Computed values

At the SCAN level, rock-salt CdTe (Fm-3m) shows a density of states within about 0.2 eV of the Fermi level of 0.376 states/eV per atom and a mean Fermi velocity of 5.469 10⁵ m/s.
At the rigid-ion Morse (force field) level, SnSi3O8 (C2) (+1.5% biaxial strain in the (001) plane) shows a volume of 15.3 Å³/atom.